First-principles data

Task: estimate the ωB97X-D3(BJ) result for gaseous [(CuF)2]⁻ (doublet, anion of: copper monofluoride dimer).
Answer: Cu–Cu distance 2.746 Å and closest Cu-F distance 1.807 Å